First-principles data

r2SCAN+rVV10 gives Ag2Se [Cmcm] a net magnetization of 0.00 μB per atom.
r2SCAN+rVV10 gives Sn5Sb4Te3 [P-3m1] a net magnetization of 0.00 μB per atom.
r2SCAN+rVV10 gives CdBi4Te7 [P-3m1] a net magnetization of 0.00 μB per atom.
r2SCAN+rVV10 gives NbCs2O3Cl [P4mm] a net magnetization of 0.00 μB per atom.
PBEsol predicts that PtNiSr4 [R-3m] has a net magnetization of 0.00 μB per atom.
r2SCAN predicts that Al8Be4Y [I4/mmm] has a net magnetization of 0.00 μB per atom.
r2SCAN+rVV10 predicts that SnLa3CaSe3 [Pm-3m] has a net magnetization of 0.00 μB per atom.
PBEsol predicts that Ta2InTbO8 [P2] (remark: 4f moments left out) has a net magnetization of 0.00 μB per atom.
rev-vdW-DF2 predicts that Sn3Tl2Se3Cl2 [Imm2] has a net magnetization of 0.00 μB per atom.
r2SCAN+rVV10 predicts that CdNb2Ti [Cmm2] (remark: the magnetic order is undecided) has a net magnetization of 0.00 μB per atom.
r2SCAN gives CaBN [I4/mmm] a net magnetization of 0.00 μB per atom.
r2SCAN+rVV10 gives TlCdSb [P63/mmc] a net magnetization of 0.00 μB per atom.
HSE06+D3 predicts that TaO2Br [Cmcm] has a net magnetization of 0.00 μB per atom.
r2SCAN gives Pt2As3P [R-3] a net magnetization of 0.00 μB per atom.
r2SCAN predicts that PdCd4S4 [P-43m] has a net magnetization of 0.00 μB per atom.
r2SCAN+rVV10 predicts that TaSi2 [I4/mmm] has a net magnetization of 0.00 μB per atom.